First-principles data

orthorhombic ordered Rb0.5Na2.5As (Immm, no. 71) was studied in TASK (remark: doubtful), where its hole mass (harmonic mean over directions) equals 0.630 m_e.
Within AM05, orthorhombic ZnSr2SbP (Ima2, no. 46) is found to have a hole mass (harmonic mean over directions) of 0.307 m_e.
Within LDA, a sheet of SnSSe (C2/c) (1 layer) is found to have a hole mass (harmonic mean over directions) of 0.601 m_e.
Within r2SCAN, rhombohedral CaSrCsO6I (R3, no. 146) (remark: doubtful: two programs disagree under PBEsol) is found to have a hole mass (harmonic mean over directions) of 3.555 m_e.
A 2D sheet of trigonal ULi2Br6 (P-31c, no. 163) (1 monolayer) was studied in r2SCAN+D3(BJ) (remark: not the ground state), where its hole mass (harmonic mean over directions) equals 5.083 m_e and its largest spin moment on one atom equals 1.958 μB.
Within r2SCAN, tetragonal ordered Ba0.5Ca0.5MoO4 (I-4, no. 82) (remark: doubtful) is found to have a hole mass (harmonic mean over directions) of 2.554 m_e.
Within TASK, tetragonal Zn4SSePoTe (I-4, no. 82) is found to have a hole mass (harmonic mean over directions) of 0.277 m_e.
Within r2SCAN, cubic ordered PbSi0.5Ge0.5O3 (Fm-3m, no. 225) is found to have a hole mass (harmonic mean over directions) of 0.519 m_e, a shear modulus (Hill average) of 125.1 GPa, a Young's modulus (Hill average) of 312.9 GPa, an energy of mixing from PbSiO3 and PbGeO3 in the Pm-3m structure of -7.562 meV/atom, a Poisson's ratio (Hill average) of 0.251 and a longitudinal speed of sound in a polycrystal of 6.319 km/s.
cubic NaKRbSb (F-43m, no. 216) was studied in TASK, where its hole mass (harmonic mean over directions) equals 0.683 m_e.
Within r2SCAN, monoclinic Ag2La4As4SO (Cm, no. 8) is found to have a hole mass (harmonic mean over directions) of 0.447 m_e.
rhombohedral Fr2HCl (R-3m, no. 166) was studied in r2SCAN (remark: doubtful), where its hole mass (harmonic mean over directions) equals 3.335 m_e.
Within r2SCAN, tetragonal PdRb2Br4Cl2 (I4/mmm, no. 139) (remark: doubtful) is found to have a hole mass (harmonic mean over directions) of 1.063 m_e.
Zr2N2O (I4/mmm) was studied in PBEsol (remark: doubtful), where its hole mass (harmonic mean over directions) equals 0.742 m_e.
Within PBEsol, rhombohedral ordered Cs0.25K0.75AcCl4 (R-3m, no. 166) (remark: doubtful) is found to have a hole mass (harmonic mean over directions) of 5.007 m_e.
Within PBEsol, orthorhombic Au3AgK4C8 (Fmmm, no. 69) (remark: doubtful) is found to have a hole mass (harmonic mean over directions) of 0.645 m_e.
monoclinic Al3In2Sc2N7 (Cm, no. 8) was studied in BEEF-vdW (remark: doubtful), where its hole mass (harmonic mean over directions) equals 1.130 m_e.
Al5Ga3Ge4O20 (P1) was studied in r2SCAN, where its hole mass (harmonic mean over directions) equals 2.900 m_e, its median energy of the optical transitions equals 11.90 eV and its energy of mixing from Ga2GeO5 and Al2GeO5 in the Pnnm structure equals 1.912 meV/atom.
Within PBEsol, monoclinic ordered CoPTe0.75Se0.25 (Pc, no. 7) (remark: doubtful: the gap is so narrow that the bands may be inverted) is found to have a hole mass (harmonic mean over directions) of 0.512 m_e.
A sheet of Mo2S3Te (C2/m) (3 layers) was studied in r2SCAN+D3(BJ)-ATM, where its hole mass (harmonic mean over directions) equals 0.861 m_e.
Within r2SCAN, monoclinic Zn2SrK2SeS3 (Cm, no. 8) (remark: doubtful) is found to have a hole mass (harmonic mean over directions) of 0.938 m_e.
monoclinic LiH3O2 (C2/m, no. 12) was studied in SG4, where its hole mass (harmonic mean over directions) equals 3.325 m_e.
monoclinic ZrTeS4 (C2/m, no. 12) was studied in rVV10, where its hole mass (harmonic mean over directions) equals 0.232 m_e, its shear modulus (Hill average) equals 22.60 GPa, its Young's modulus (Hill average) equals 56.07 GPa and its Poisson's ratio (Hill average) equals 0.241.
Within r2SCAN+rVV10, monoclinic ordered Hf0.5Zr0.5S0.5Se1.5 (Cm, no. 8) is found to have a hole mass (harmonic mean over directions) of 0.299 m_e.
tetragonal SnCs2Cl2I2 (I4/mmm, no. 139) was studied in PBEsol+D3, where its hole mass (harmonic mean over directions) equals 0.280 m_e.